Calculated properties

We ran hybrid DFT (HSE06) on the oxygen vacancy paired with nitrogen at the oxygen position in zircon-type HfSiO₄ (minimum-energy configuration at every charge state) (remark: its two charges lie on unlike sites or axes; not checked against measurements) and found that its transition level above valence band (+1/-1) is 3.78 eV, its pressure coefficient of the transition level's height above the valence band (+1/-1) is -10 meV/GPa and its pressure coefficient of the transition level's depth below the conduction band (+1/-1) is 34 meV/GPa.
When Fe on Ga's site at the perfect screw dislocation in GaAs [F4̄3m] (Burgers vector 1/2⟨110⟩, line along ⟨110⟩, core structure: glide set, reconstructed with a double period, one defect per 16.0 Å of line) is calculated with HSE06 on r²SCAN geometries (remark: the same calculation in r2SCAN missed its lab check in Si), the binding energy to the dislocation (positive if they attract, charge -1) is 0.49 eV and the binding energy to the dislocation (positive if they attract, charge 0) is 0.37 eV.
When an O atom (neighbours Ga at 1.80 Å (which has 4 O), In at 2.18 Å (6 O), In at 2.19 Å (6 O)) in amorphous In-Ga-Zn oxide (In:Ga:Zn = 5:1:3) (defect-free, quenched sample 6, 1 eV broadening, energy scale calibrated to ZnO's measured peak) is calculated with r²SCAN with a full core hole (remark: not checked against measurements; a learned potential made the glass), the peak cross-section of the O K-edge absorption (1st of 3 peaks) is 1.18 Mb, the peak cross-section of the O K-edge absorption (2nd of 3 peaks) is 0.72 Mb and the peak cross-section of the O K-edge absorption (3rd of 3 peaks) is 0.33 Mb.
We ran one-shot HSE06 on r²SCAN+rVV10 orbitals and geometries on a substrate-free ZrO₂ film with a thickness of 6 cation layers, cut parallel to the (100) plane of the polar Pca21 crystal (polarization along c, 1×2 supercell of 51 Å², unpassivated, 1 Ta on Zr sites and 1 N on O sites, dopants at the surface cation layer) (remark: not checked against measurements) and found that its solution energy (taking up monoclinic TaON and giving off monoclinic ZrO2) is -0.034 eV per Ta.
We ran harmonic transition-state theory on rev-vdW-DF2 on the rearrangement of Hf(NH₂)F₂* into Hf(HF)(NH)F* on the Hf/N termination of HfN(100) (remark: this method missed its lab check on barriers; no saddle, and the path may rise further) and found that its log10 of the forward rate constant in s⁻¹ (200 °C) is -14.2, its log10 of the forward rate constant in s⁻¹ (300 °C) is -9.2, its log10 of the forward rate constant in s⁻¹ (400 °C) is -5.7 and its log10 of the backward rate constant in s⁻¹ (300 °C) is 8.0.
We ran RPBE//r²SCAN+rVV10 on the reaction SbH3(g) → SbH2* + H* (dissociative adsorption) at two neighbouring atoms of a step's edge (bare Si and bare Si) on otherwise H-covered Si(001)-(2×1) with SB steps (nonrebonded) (A = 4.73 nm² per surface cell) (remark: not checked against measurements; a structure isn't fully relaxed; its electronic state is in doubt) and found that its adsorption energy before reaction (negative if bound) is 0.15 eV.
We ran PBE0-D3(BJ)/SMD//B3LYP-D4 with no outer waters on the aqueous conversion of [MoO3(C6H5O3)(H2O)]⁻ (distorted octahedral, singlet, ligand bound by 1 carbonyl O and 1 phenolic O) to [MoO3(C6H5O3)]⁻ (trigonal bipyramidal, singlet, ligand bound by 1 carbonyl O and 1 phenolic O) (balanced by liquid water; ligand, in any protonation state: maltolate) (remark: not checked against measurements) and found that its standard Gibbs energy change at 25 °C is -13.4 kJ/mol.
We ran hybrid DFT (HSE06) on a Hf atom (bonded to 6 O at 1.89 to 2.72 Å; 5.2 Å from the defect's centre; 2.2 Å into the amorphous HfO2 from the SiO2/HfO2 interface nearest the channel's lower face) at interstitial H (charge -1; 3.7 Å into the amorphous HfO2 from the SiO2/HfO2 interface nearest the channel's lower face) in a stack of HfO₂/SiO₂ bilayer on (110) silicon (remark: one small model of the interface; includes a wider rearrangement of the stack) and found that its intrinsic-atomic-orbital (IAO) charge of Hf (ground state) is 1.58 e.
We ran r²SCAN with HSE06 band edges on I on As's site in cubic BAs [F-43m] (in the growth that favours it most, with chemical potentials relative to the elements of -1.06 eV for I and 0 eV for As) (remark: not converged with the cell's size; not checked against measurements) and found that its formation energy with Fermi level at valence band top (charge -1) is 9.55 eV.
When the gas-phase ion-pair formation e⁻ + GeH2(NMe2)2 → GeH(NMe2)2⁺ + H⁻ + e⁻ is calculated with CCSD(T)//ωB97X-D3(BJ) (remark: not checked against measurements), the thermochemical threshold energy at 0 K is 8.50 eV.
We ran r²SCAN+rVV10 on initially bare tetragonal SrTiO3(001), TiO2-ended, after replacing 7.4 O per nm² by S (1.21 nm² cell) (remark: a rebuilt layer, which a real surface needn't reach; from a provisional projection) and found that its mean ICOHP of the intact back bonds to O before the modification (surface Ti bonded to 1 S of the added atoms) is -4.85 eV and its mean ICOHP of the intact back bonds to O after the modification (surface Ti bonded to 1 S of the added atoms) is -4.86 eV.
We ran DFT (r2SCAN) on N on Ge's site at the 90° Shockley partial in Ge [Fd3̄m] (Burgers vector 1/6⟨112⟩, line along ⟨110⟩, glide plane (111), core structure: glide set, with the double-period reconstruction, one defect per 16.1 Å of line) (remark: this method missed its lab check in Si) and found that its binding energy to the dislocation (positive if they attract, Fermi level 0.02 eV above the valence band) is 1.02 eV and its binding energy to the dislocation (positive if they attract, Fermi level 0.24 eV above the valence band) is 1.28 eV.
When the reaction SiHN(C(CH3)(NCH(CH3)2))(CH(CH3)2)* → SiN(C(CH3)(NCH(CH3)2))(CH(CH3)2)* + H* on Ni/Si-terminated NiSi(010) (axes b < a < c) is calculated with harmonic transition-state theory on optB88-vdW//rev-vdW-DF2 (remark: the same calculation in rev-vdW-DF2 missed its lab check on barriers), the log10 of the forward rate constant in s⁻¹ (200 °C) is 7.6, the log10 of the forward rate constant in s⁻¹ (300 °C) is 8.6 and the log10 of the forward rate constant in s⁻¹ (400 °C) is 9.3.
We ran rev-vdW-DF2 on chd* → cyclo[CH₂CHCHCHCHCH]* + H* on Ru(0001) with 5.9 Cl nm⁻² preadsorbed (1.02 nm² cell, chd: 1,3-cyclohexadiene) (remark: not checked against measurements) and found that its reaction energy (each species adsorbed separately) is -0.37 eV.
We ran r²SCAN+rVV10 on r²SCAN geometries on the recoil ejection of AlF from the surface of initially clean Al(100) with 12.6 F atoms added per nm² (kick along the outward normal to the group AlF as a whole with ligands that it shared with its neighbours, which has 5 Al-F, 2 Al-Al and 1 F-Al bonds to the surface and whose Al lies 1.16 Å below the highest atom, 1.27 nm² cell at 0 K) (remark: the same calculation in r2SCAN missed its lab check on differences between elements' cohesive energies) and found that its frozen-atom removal energy (to take neutral AlF far away with every atom frozen) is 9.96 eV.
When HCOO coadsorbed with acac on Mo(321) (acac preadsorbed at 1.8 nm⁻²) (1.67 nm² cell, acac: acetylacetonate) is calculated with rev-vdW-DF2 (remark: this method missed its lab check on clean surfaces; the layer has a lower arrangement that the search missed; the clean surface's cell may differ in width), the change in adsorption energy from the clean surface (positive if weaker) is -0.05 eV.